Computed values

Calculations on Zn2SnGeP4 in I-4 with r2SCAN+D3(BJ) yield a static dielectric constant of 12.4.